First-principles data

Compound	Space group	Method	Quadrupole coupling size (Zr) [MHz]	Highest NQR line (Zr) [MHz]
Pt2Zr2Mg	#127	DFT-r2SCAN	25.2	6.82